Computed values

r²SCAN gives ReMn2Ga (#225) a volume of 12.2 Å³ per atom. optPBE-vdW predicts that MgZn4S3Se2 (Imm2) has a volume of 22.3 Å³ per atom. r²SCAN gives FeB-type titanium monosilicide (#62) a volume of 14.7 Å³ per atom. SCAN+rVV10 predicts that Cd3Zn3S2Te4 (#156) has a volume of 27.9 Å³ per atom.